First-principles data

Task: estimate the DFT-r2SCAN result for ScRh₄CuIn₂ [P4/mmm].
Answer: lightness (L*) 79, a* -1, CIELAB b* 5 and metric chroma C*ab 5

Q: What does DFT-r2SCAN give for La2Ir4ZnGe3 [P-4m2]?
A: The lightness (L*) is 77, the a* is -2, the CIELAB b* is 5 and the metric chroma C*ab is 5.

Q: What does DFT-r2SCAN give for MgRuRhSb [F-43m]?
A: The lightness (L*) is 77, the a* is -4, the CIELAB b* is 10 and the metric chroma C*ab is 11.

Task: estimate the DFT-r2SCAN result for Sr₂PdPtAl₄ [Amm2].
Answer: lightness (L*) 75, a* 7, CIELAB b* 9 and metric chroma C*ab 11